DFT results

Compound; Symmetry; Functional; Cell volume per atom [Å³ per atom]
ordered Si₀.₅Ge₀.₅; P2₁; r2SCAN meta-GGA; 21.4